Simulation summary

| formula | symmetry | theory | remark | mixing energy relative to NbNi4Al and TaNi4Al in the F-43m structure [meV atom⁻¹] |
|---|---|---|---|---|
| ordered Ta0.5Nb0.5Ni4Al | P-4m2, #115 | PET-OMat-S (machine-learned potential) | - | -0.248 |
| ordered Ta0.75Nb0.25Ni4Al | P-43m, #215 | BEEF-vdW | doubtful: it includes the strain energy of another functional's geometry | -0.343 |